Computed values

Y2Pt5Zn5 (space group Pmmm, orthorhombic) | DFT-r2SCAN | resistivity–mean free path product along the worst axis 19.5 ×10⁻¹⁶ Ω m²
Hf6PdSe2 (space group P-62m, hexagonal) | DFT-r2SCAN | resistivity–mean free path product along the worst axis 138 ×10⁻¹⁶ Ω m²
Ti2Ni3Si4 (space group Cmce, orthorhombic) | DFT-r2SCAN | resistivity–mean free path product along the worst axis 34.8 ×10⁻¹⁶ Ω m²
LaY2Al (space group Amm2, orthorhombic) | DFT-r2SCAN | resistivity–mean free path product along the worst axis 24.3 ×10⁻¹⁶ Ω m² | spin polarisation of the current -2 %
BaPd2InGa (space group P4/nmm, tetragonal) | DFT-r2SCAN | resistivity–mean free path product along the worst axis 26.2 ×10⁻¹⁶ Ω m²
Hf4AuInC2 (space group P-6m2, hexagonal) | DFT-r2SCAN | resistivity–mean free path product along the worst axis 38.1 ×10⁻¹⁶ Ω m²
Y3Fe7Ga2 (space group R-3m) | DFT-r2SCAN | resistivity–mean free path product along the worst axis 20.1 ×10⁻¹⁶ Ω m² | spin polarisation of the current 61 %
Cu3Mn3S8 (space group R-3m, rhombohedral) | DFT-r2SCAN | resistivity–mean free path product along the worst axis 40.0 ×10⁻¹⁶ Ω m² | spin polarisation of the current 72 %
ScSe (space group Cmcm, orthorhombic) | r2SCAN+rVV10 | resistivity–mean free path product along the worst axis 68.9 ×10⁻¹⁶ Ω m²
La4RuRh (space group P21/c, monoclinic) | DFT-r2SCAN | resistivity–mean free path product along the worst axis 32.2 ×10⁻¹⁶ Ω m²
BaAg2SnGe (space group P4/nmm, tetragonal) | DFT-r2SCAN | resistivity–mean free path product along the worst axis 23.3 ×10⁻¹⁶ Ω m²
MgMn4S6 (space group P-1) | DFT-r2SCAN | resistivity–mean free path product along the worst axis 450 ×10⁻¹⁶ Ω m²
MgCu5Ga7 (space group Imm2) | DFT-r2SCAN | resistivity–mean free path product along the worst axis 19.0 ×10⁻¹⁶ Ω m²
Ag2As2Se5 (space group C2/m, monoclinic) | r2SCAN+rVV10 | resistivity–mean free path product along the worst axis 195 ×10⁻¹⁶ Ω m²
Ti3RuPd2 (space group P4/mmm) | DFT-r2SCAN | resistivity–mean free path product along the worst axis 85.7 ×10⁻¹⁶ Ω m²
CaLaGa3 (space group Cmcm, orthorhombic) | DFT-r2SCAN | resistivity–mean free path product along the worst axis 76.1 ×10⁻¹⁶ Ω m²
Nb3Ni (space group Cmmm, orthorhombic) | DFT-r2SCAN | resistivity–mean free path product along the worst axis 11.1 ×10⁻¹⁶ Ω m²
Y3Fe7Al2 (space group R-3m, rhombohedral) | DFT-r2SCAN | resistivity–mean free path product along the worst axis 20.3 ×10⁻¹⁶ Ω m² | spin polarisation of the current 61 %
MnHfN2 (space group I41/amd, tetragonal) | DFT-r2SCAN | resistivity–mean free path product along the worst axis 44.3 ×10⁻¹⁶ Ω m² | spin polarisation of the current -22 %
Y6Se5 (space group C2/m, monoclinic) | r2SCAN+rVV10 | resistivity–mean free path product along the worst axis 29.9 ×10⁻¹⁶ Ω m²
ScIn (space group Cmcm, orthorhombic) | DFT-r2SCAN | resistivity–mean free path product along the worst axis 52.0 ×10⁻¹⁶ Ω m² | spin polarisation of the current -32 %
Dy2FeGa8 (space group P4/mmm, tetragonal) | DFT-r2SCAN | resistivity–mean free path product along the worst axis 22.8 ×10⁻¹⁶ Ω m²
Sc3Ni8Pd (space group R3m) | DFT-r2SCAN | resistivity–mean free path product along the worst axis 17.7 ×10⁻¹⁶ Ω m² | spin polarisation of the current 8 %
Zr2Cu2In (space group Cmmm, orthorhombic) | DFT-r2SCAN | resistivity–mean free path product along the worst axis 36.6 ×10⁻¹⁶ Ω m²
Ca2NiIr3Si4 (space group P-4m2, tetragonal) | DFT-r2SCAN | resistivity–mean free path product along the worst axis 34.0 ×10⁻¹⁶ Ω m²
CaLaAg4Si4 (space group P4/mmm, tetragonal) | DFT-r2SCAN | resistivity–mean free path product along the worst axis 22.2 ×10⁻¹⁶ Ω m²
C49 TiSi2 (space group Cmcm) | DFT-r2SCAN | resistivity–mean free path product along the worst axis 41.5 ×10⁻¹⁶ Ω m²
MgIn5 (space group Cmmm, orthorhombic) | DFT-r2SCAN | resistivity–mean free path product along the worst axis 11.1 ×10⁻¹⁶ Ω m²
La4NiRh (space group P21/m) | DFT-r2SCAN | resistivity–mean free path product along the worst axis 21.3 ×10⁻¹⁶ Ω m²
LaRuRhSi2 (space group I-4m2, tetragonal) | DFT-r2SCAN | resistivity–mean free path product along the worst axis 23.0 ×10⁻¹⁶ Ω m²
CuGe3Se4 (space group Pmn21, orthorhombic) | DFT-r2SCAN | resistivity–mean free path product along the worst axis 741 ×10⁻¹⁶ Ω m²
Ta2Te (space group C2/m, monoclinic) | DFT-r2SCAN | resistivity–mean free path product along the worst axis 39.2 ×10⁻¹⁶ Ω m²